Simulation summary

formula & symmetry & functional & V$_3$Pd–Cr$_3$Pd mixing energy (Pm$\bar{3}$n endmembers as reference) [meV/atom] & VRH Poisson's ratio & longitudinal wave speed c$_L$ in a polycrystal [km s⁻¹] & isotropic aggregate V$_S$ [km s⁻¹] & θ$_D$ from elastic constants [K] \\
\hline
Pd$_2$Cr$_3$V$_3$ & R32, #155 & DFT-PBEsol & -8.651 & 0.184 & 5.158 & 3.210 & 449.4 \\